First-principles data

DFT (PBEsol) run on MgNi2In, (10-10)-cut slab, slab thickness of about 11 Å, surface indexed in the ordered cell finished: E_vac − EF = 4.54 eV
PET-OMat-S (machine-learned potential) run on tetragonal Fe2PtPd (P4/mmm, no. 123) finished: ΔHf = -0.14 eV/atom
r2SCAN+rVV10 run on Ta3Cr (P4/mmm), neutral Ta-on-Cr antisite, 32-atom cell, Cr-rich finished: defect formation energy = 0.12 eV
r2SCAN+rVV10 run on Ag3CuAl3 (I4mm), (110) surface, 6.3 Å film finished: theoretical E_gap = 0.00 eV
HSE06 hybrid DFT run on MgLaNiAl, (110) film, about 8 Å thick (on the ordered crystal's own axes), with Ga for the outermost Al finished: E_vac − EF = 4.02 eV
r2SCAN meta-GGA run on anti-CdI2-type Ti2O (P-3m1) finished: unit-cell edge length a = 2.955 Å, unit cell dimension c = 4.826 Å, D_calc = 5.084 g/cm³, average nearest-neighbor distance = 2.145 Å, mean bond length at the Ti site for 3-fold coordination = 2.145 Å; vs observed: a = 2.96 Å (anti-CdI2 type, 298 K), density 5 g/cm³ (hexagonal, X-ray density)
PET-OMat-S+D3(BJ) (machine-learned potential) run on tetragonal K2MgSnTe4 (I-42m, no. 121) (remark: without LO-TO splitting) finished: ω_max(Γ) = 254 1/cm
r2SCAN meta-GGA run on NaFeGe2O6 (C2/c), (110) surface, 13.1 Å film (remark: not the ground state) finished: electron affinity = 5.17 eV
HSE06 hybrid DFT run on tetragonal ScHfIr2 (P4/mmm, no. 123) finished: theoretical E_gap = 0.00 eV
r2SCAN meta-GGA run on monoclinic Mg2Pb2S3Se (Pm, no. 6), Sb-on-S substitution (site 3 of 3), 1/12 substitution finished: energy of substitution = 3.13 eV
r2SCAN meta-GGA run on monoclinic Ta8Ag (C2/m, no. 12) finished: unit-cell edge length a = 10.29 Å, b-axis length = 9.689 Å, unit cell dimension c = 3.437 Å, D_calc = 15.99 g/cm³, average nearest-neighbor distance = 2.835 Å, mean bond length at the Ag site for 14-fold coordination = 3.062 Å
EV93 run on trigonal BeTlSbCl6 (P3, no. 143), 2D sheet, 1 layer thick finished: electron band mass = 3.01 m₀